compound	space group	case	method	result
RbMgH<sub>3</sub>	Pm-3m, cubic	neutral vacancy on the hydrogen sublattice (V<sub>H</sub>), 40-atom supercell, elemental reference states	DFT-PBEsol	defect formation enthalpy ΔH<sub>f</sub> 1.3 eV
Ti<sub>2</sub>CN	R-3m, rhombohedral	-	BLYP	electronic DOS in a window of about ±0.4 eV centered on the Fermi energy 0.323 states/eV per atom
Au<sub>3</sub>Zn (R2)	-	indium atom occupying a gold lattice site (In<sub>Au</sub>) (site 3 of 3), 8.33% In substitution	DFT-PBEsol	electronic DOS in a window of about ±0.4 eV centered on the Fermi energy 0.289 states/eV per atom
Li<sub>2</sub>ZrWO<sub>6</sub>	R3, rhombohedral	nitrogen atom occupying an oxygen lattice site (N<sub>O</sub>) (site 1 of 2), 8.33% N substitution	vdW-DF-C09	net μ<sub>spin</sub> per cell 1 Bohr magnetons; largest local magnetic moment (spin contribution) 0.676 Bohr magnetons